Calculated properties

trigonal Hf3S4Se2 (P31m), nanosheet, layer count 4
functional: HSE06+D3
remark: doubtful
E_vac − E_VBM: 6.49 eV

triclinic Mn2CuAs2O8 (P-1), (001)-oriented surface, 18.5 Å thick film
functional: HSE12
E_vac − E_VBM: 7.37 eV

InGaSe3 (Cc), (010) surface, 11.9 Å film
functional: r2SCAN meta-GGA
E_vac − E_VBM: 6.05 eV

monoclinic AgTeI (C2/m), (100)-oriented surface, 10.9 Å thick film
functional: HSE06 hybrid DFT
E_vac − E_VBM: 5.85 eV

orthorhombic InAl4As3Sb2 (Imm2), (010)-oriented surface, 8.4 Å thick film
functional: HSE06 hybrid DFT
E_vac − E_VBM: 5.33 eV

tetragonal Tl2CdGeS4 (I-42m), (100)-oriented surface, 3.8 Å thick film
functional: DFT-LDA
E_vac − E_VBM: 5.80 eV

monoclinic AuTlBr4 (C2/m), nanosheet, 1 ML
functional: SG4
E_vac − E_VBM: 6.37 eV

Sr2OsH6 (Fm-3m), (110) surface, 8.0 Å film
functional: BLYP
E_vac − E_VBM: 3.43 eV

Na2TlPS4 (I-42m), (100) surface, 7.0 Å film
functional: DFT (PBEsol)
E_vac − E_VBM: 5.80 eV

melilite-type Ba2CuGe2O7, (100)-oriented surface, 4.2 Å thick film
functional: PBEsol+U
E_vac − E_VBM: 4.66 eV

Cs2K2OsO4 (C2/m), (010) surface, 12.8 Å film
functional: HISS
E_vac − E_VBM: 3.82 eV

InAlSe3, nanosheet
functional: r2SCAN meta-GGA
remark: doubtful
E_vac − E_VBM: 6.55 eV

orthorhombic MgHg2Te3 (Imm2), (100)-oriented surface, 9.2 Å thick film
functional: HSE06 hybrid DFT
E_vac − E_VBM: 5.69 eV

monoclinic In3Ga3SSe5 (Cm), nanosheet, 1 ML
functional: HISS
remark: doubtful
E_vac − E_VBM: 6.62 eV

monoclinic MgAl2GeO6 (C2/c), (110)-oriented surface, 12.5 Å thick film
functional: TASK
E_vac − E_VBM: 6.58 eV

tetragonal Zr2TiO6 (P42/mnm), (001)-oriented surface, 14.1 Å thick film
functional: DFT-LDA
E_vac − E_VBM: 4.84 eV

cubic NaBaHgBi (F-43m), (110)-oriented surface, 11.3 Å thick film
functional: HISS+SOC
E_vac − E_VBM: 3.20 eV

tetragonal CsRbOsO4 (I-4), (100)-oriented surface, 16.6 Å thick film
functional: HSE06 hybrid DFT
E_vac − E_VBM: 5.01 eV

BaCuSbSe3 (P21/m), (010) surface, 6.2 Å film
functional: HSE06 hybrid DFT
E_vac − E_VBM: 4.62 eV

InBiSe2 (R3m), (11-20) surface, 6.3 Å film
functional: optB86b-vdW
E_vac − E_VBM: 4.71 eV

tetragonal ordered Cd0.8Zn0.2Te (I-4), (100)-oriented surface, 10.1 Å thick film
functional: DFT-LDA
E_vac − E_VBM: 5.24 eV

orthorhombic Ga2AlSb3 (Cmc21), (100)-oriented surface, 19.4 Å thick film
functional: r2SCAN+D3(BJ)-ATM
E_vac − E_VBM: 4.78 eV

BiAlO3 (Pcca), (001) surface, 4.9 Å film
functional: r2SCAN meta-GGA
E_vac − E_VBM: 5.05 eV

CaTlI3, cadmium-on-thallium substitution (Cd_{Tl}) in a sheet, 1/6 substitution
functional: HSE06 hybrid DFT
remark: doubtful
E_vac − E_VBM: 4.98 eV

orthorhombic BaSe3 (Cmcm), (001)-oriented surface, 8.8 Å thick film
functional: DFT-LDA
E_vac − E_VBM: 4.56 eV

triclinic InSb2Se (P-1), (010)-oriented surface, 13.9 Å thick film
functional: sX-LDA
E_vac − E_VBM: 5.21 eV

WAlO4 (P21/c), (001) surface, 10.0 Å film
functional: HSE06 hybrid DFT
E_vac − E_VBM: 4.46 eV

Cd2HgO3 (Imm2), (010) surface, 16.2 Å film
functional: r2SCAN meta-GGA
E_vac − E_VBM: 5.75 eV

VOF3, neutral oxygen vacancy (Vac_{O}) in a sheet, 40-site supercell
functional: DFT-LDA
remark: doubtful
E_vac − E_VBM: 6.96 eV

orthorhombic K2PtAs2 (Cmcm), (100)-oriented surface, 12.6 Å thick film
functional: r2SCAN meta-GGA
E_vac − E_VBM: 2.12 eV

rhombohedral InGa4As3Sb2 (R3m), (11-20)-oriented surface, 8.4 Å thick film
functional: DFT (PBEsol)
E_vac − E_VBM: 4.78 eV

tetragonal Ag4TeO5 (I4/m), (001)-oriented surface, 7.8 Å thick film
functional: HSE06 hybrid DFT
remark: doubtful: this k-mesh is coarse for a metal
E_vac − E_VBM: 6.43 eV